Calculated properties

Formula	System	Functional	Remark	N<sub>contacts</sub>/A for Sc(film)–Ru(electrode) [per nm²]	Shortest contact distance between film Sc and electrode Ru atoms [Å]	Average Sc(film)–Ru(electrode) contact distance [Å]
parallel-plate capacitor of wurtzite-type Al<sub>0.67</sub>Sc<sub>0.33</sub>N(0001) with both Pt(111) plates grounded	8 cation planes thick, ordered alloy with zigzag chains of the rarer cation, fcc Pt strained to fit the film, abrupt single-domain model, with Ru in place of the metal of the electrode's first plane at its top interface, polarized toward the top interface, at the interface that the polarization points toward	r2SCAN+rVV10	not checked against measurements	14.5	2.63	3.21